[MS-PBEl] Mg5 Zr3 (space group I4/mmm, No. 139), biaxial ε∥ = -4.5%, (001) plane: calculated band gap = 0.00 eV
[HSE06] Ba1 Ir1 La2 (space group R-3m, No. 166), biaxial ε∥ = +0.5%, (0001) plane: calculated band gap = 0.00 eV
[HSE06] Rh3Co4Ru (space group Cm): calculated band gap = 0.00 eV
[HSE06] pyrochlore Bi₂Sn₂O₇ (space group Fd-3m, No. 227), biaxial ε∥ = -1%, (110) plane: calculated band gap = 3.84 eV [measured: unstrained Bi2Sn2O7 (phase not stated): optical gap = 2.79 eV (powder, direct-transition Tauc plot, UV-vis diffuse reflectance)]
[r2SCAN+D3(BJ)] As1 Sc1 Se1 Te2 (space group R-3m, No. 166) (remark: doubtful: the gap is so narrow that the bands may be crossed or inverted): calculated band gap = 0.14 eV
[PBEsol] Ag3TlGa2Se6 (space group I-4): calculated band gap = 0.00 eV
[r2SCAN] Bi1 In4 P3 (space group I-42m, No. 121): calculated band gap = 0.18 eV
[evGW0@r2SCAN] Al4 As5 Ga2 P1 (space group P3m1, No. 156): calculated band gap = 2.08 eV
[r2SCAN] Al4 Cu1 Eu2 Pt1 (space group Amm2, No. 38): calculated band gap = 0.00 eV
[HSE06+D3(BJ)] ordered HfS₁.₅Te₀.₅ (space group C2/m, No. 12), [010] axis strained uniaxially by -1%: calculated band gap = 0.32 eV
[MVS] Cr3 Ir13 (space group Amm2, No. 38): calculated band gap = 0.00 eV
[PBEsol] Hg1 Na2 S2 Sn1 Te2 (space group Fmm2, No. 42), [001] axis strained uniaxially by +1%: calculated band gap = 0.00 eV
[DD-r2SCANH] TeSeO4 (space group Ima2), -4.5% biaxial strain in the (100) plane, other dimensions held: calculated band gap = 4.42 eV
[BEEF-vdW] Se3 Zn4 (space group R-3m, No. 166): calculated band gap = 0.00 eV
[BEEF-vdW] As3 Be4 K1 (space group P4/mmm, No. 123): calculated band gap = 0.60 eV
[B3PW91] Sn2SSeTe2 (space group P2): calculated band gap = 1.52 eV
[r2SCAN] Al5 Co1 Ni1 Ru3 (space group P4mm, No. 99), at 8 gigapascals: calculated band gap = 0.00 eV
[PBEsol] F4 Mn1 Zn1 (space group P-1, No. 2) (remark: not the ground state): calculated band gap = 0.88 eV
[HSE06] KTlInTiCl6 (space group R3), -1% biaxial strain in the (11-20) plane: calculated band gap = 2.60 eV
[HSE06] Hf1 Pd2 Se6 (space group C2/m, No. 12), biaxial ε∥ = -1%, (010) plane (remark: doubtful): calculated band gap = 0.22 eV
[LDA] Al4 Mo1 Ni5 (space group P4/mmm, No. 123): calculated band gap = 0.00 eV
[HSE06] Cs4Hg4Tl4BiSb3 (space group R3m), on the lattice of Cs4Na4Tl4BiSb3: calculated band gap = 0.00 eV
[HSE06+D3(BJ)] C₂₀H₁₀Br₈O₄ (space group P-1, No. 2): calculated band gap = 3.06 eV
[HSE06+D3] C1 O2 (space group Pbcn, No. 60), biaxial ε∥ = -1.5%, (100) plane: calculated band gap = 8.36 eV
[HSE06] B1 Pt1 (space group I4/mmm, No. 139), [110], [001] shear strain component = +5.4%: calculated band gap = 0.00 eV
[GFN1-xTB (tight binding)] anatase TiO₂, [001], [110] shear strain component = +1.5%: calculated band gap = 1.73 eV [measured: unstrained TiO2 (anatase, I41/amd): band gap = 3.2 eV (bulk)]
[B3PW91] C6 F8 O4 (space group P-1, No. 2), [100] axis strained uniaxially by +3%: calculated band gap = 4.83 eV
[HSEsol] Au1 H3 K1 (space group I4/mmm, No. 139): calculated band gap = 2.26 eV
[PBEsol+U] Ag2TiF6 (space group P-31m): calculated band gap = 2.38 eV
[PBEsol] Ag2 Cd1 O4 Si1 (space group I-4, No. 82): calculated band gap = 0.00 eV
[HSE06] Mn1 Mo5 Pt4 (space group P4/mmm, No. 123): calculated band gap = 0.00 eV
[HSEsol] Ca2 Hf1 Se4 (space group I4/mmm, No. 139): calculated band gap = 0.45 eV